compound, case, method, remark, change in adsorption energy relative to the clean surface (positive = weaker binding) [eV]
CH2OH adsorbed on Ru(10-15) precovered with 2.4 Me-amd per nm², "1.69 nm² cell, Me-amd: N,N'-dimethylacetamidinate", RPBE//rev-vdW-DF2, the same calculation in rev-vdW-DF2 missed its lab check on clean surfaces; the clean surface's cell may differ in width, 0.90
Ir(MeCp)(cod) adsorbed on Ir(211) precovered with 7.7 NH per nm², "1.82 nm² cell, cod: 1,5-cyclooctadiene", optB88-vdW//rev-vdW-DF2, "the same calculation in rev-vdW-DF2 missed its lab check on clean surfaces; an adsorbate's ring lies on the surface, and has nearly left its metal; it binds differently on the clean surface", 2.99
H2 adsorbed on the (110) face of molybdenum with an existing adlayer of 1.7 acac/nm², "1.75 nm² cell, acac: acetylacetonate", RPBE//rev-vdW-DF2, the same calculation in rev-vdW-DF2 missed its lab check on clean surfaces; it may split as it lands; the search may have missed a lower arrangement of the layer; the clean surface's cell may differ in width, 0.04